## Ru-on-Ru(0001) thermal ALD (Ru(C6H6)(chd) → O3 → H2), doses: 10 Pa for 2 s then 100 Pa for 10 s then 100 Pa for 10 s, with 5 s purges, chd: 1,3-cyclohexadiene
a mean-field microkinetic model on r²SCAN+rVV10//rev-vdW-DF2 (worse than guessing on published processes) results
remark: this model missed its lab check; depends on steps whose barriers are unknown; the model has no sink for the precursor's carbon, so any that stays limits growth; no growth of Ru, with solid RuO2 favoured; that may be false, as this functional puts deposition too far uphill
net Ru growth per cycle (100 °C): 0.00 atoms/nm²